ScGaN2 (Cm, no. 8)
functional: DFT (LDA)
V/N: 12.0 A^3/atom

Ga5P3As2 (R3m, no. 160), ε_biax = +2.4% in the (0001) plane
functional: PET-MAD-S 1.6+D3(BJ) (machine-learned potential)
E_strain: 12.22 meV atom⁻¹
average in-plane stress (σ_xx + σ_yy)/2 (tensile > 0): 3.784 GPa

Pt4Ni4Pd3Si5 (Pm, no. 6)
functional: DFT (r2SCAN)
density of states within about 0.4 eV of the Fermi energy: 0.456 states/eV per atom

Zn2NiO3 (P-3m1), on the lattice of Mn2NiO3
functional: DFT-PBE
⟨d_NN⟩: 2.167 Å
mean Zn-site bond distance (CN = 6): 2.185 Å

Hf2CrMoN4 (P4mm, no. 99)
functional: PET-OMat-S (machine-learned potential)
remark: not the ground state
E_form: -1.08 eV per atom

NaLiBa6N2 (P-6m2, no. 187), ε_biax = +2% in the (0001) plane
functional: DFT-PBEsol
lattice parameter along the a axis: 8.422 Å
lattice constant c: 6.833 Å
theoretical density: 3.489 g/cm3
⟨d_NN⟩: 3.013 Å
distance from sodium to the closest atom in its first coordination shell: 4.223 Å
largest Na–ligand distance in the first coordination shell: 4.394 Å

Hf2SnO6 (C2, no. 5)
functional: DFT-PBEsol
theoretical density: 4.562 g/cm3
⟨d_NN⟩: 1.930 Å
lattice parameter along the a axis: 10.41 Å
lattice constant b: 6.057 Å
lattice constant c: 6.600 Å
∠(a, c) of the conventional cell: 91.61 degrees

Hg3Cd3SeTe5 (P3m1)
functional: Stillinger-Weber (force field)
bulk elastic modulus: 44 GPa

Co3NiSi8 (I4/mmm), +1.5% biaxial strain in the (001) plane
functional: DFT-PBEsol
V/N: 12.8 A^3/atom

In2Al3P2As3 (Cm, no. 8), ε_[001] = +0.8%, uniaxial
functional: DFT-PBE
largest Al–ligand distance in the first coordination shell: 2.497 Å
average lateral strain: -0.164 %

Ru2RhAl3 (Pmmm)
functional: rev-vdW-DF2
remark: doubtful: it includes the strain energy of another functional's geometry
E_form: -0.81 eV per atom

Ga3AsSb2 (Imm2)
functional: PET-OMAD-S (machine-learned potential)
E_form: -0.18 eV per atom

Ir3Co7 (P3m1, no. 156)
functional: rev-vdW-DF2
theoretical E_g: 0.00 eV

Y3GaP4 (Pm-3m)
functional: PET-MAD-S 1.6 (machine-learned potential)
modulus of rigidity (Hill average): 45.02 GPa
VRH-averaged elastic modulus E: 114.1 GPa
stiffness matrix element C11: 188.1 GPa
stiffness matrix element C12: 28.46 GPa
stiffness matrix element C44: 30.08 GPa
isotropic Poisson ratio (VRH): 0.267

Ga2AlSb3 (P3m1, no. 156)
functional: PET-MAD-S 1.6 (machine-learned potential)
V/N: 29.1 A^3/atom

HfZrMo2N4 (Pmm2, no. 25)
functional: MACE-MPA-0 (machine-learned potential)
remark: doubtful: it relaxed to a cell whose proportions differ from the given one's by over 8%; without LO-TO splitting
highest-frequency Γ mode without LO–TO splitting: 504 cm^-1